{"compound": "H-terminated Si(110) (apart from the reaction site)", "system": "loss peak (mostly the Si-H stretch of SiH bonded to three Si) in the infrared difference spectrum (after less before, reacting groups only, field normal to the surface, 20 cm-1 line width) of the step Cl* + H* → HCl(g) (at two bonded surface atoms (Si-Cl and Ge-H)), in-plane cell area of 1.3 nm²", "method": "r2SCAN+rVV10", "remark": "not checked against measurements; this method's intensities are noisy on Si and Ge, and weak ones by twofold or more; the product may have lower forms", "lost infrared intensity, normalised to one cell and quoted for a single line of matching height [km/mol]": 15}